Simulation summary

silicon-I, Te(Si)-V(Si) associate, charge -1, spin 1/2, about Cs symmetry, nucleus: Si with 4 Si at 2.36 to 2.39 Å, 4.05 Å from the atom with the most spin, mean of 2 alike; DD-PBE0 on HSE06 geometries (remark: the isotropic part lacks core polarization); isotropic ²⁹Si hyperfine coupling a: -22.0 MHz; axial ²⁹Si hyperfine coupling b (A∥ = a + 2b): -3.83 MHz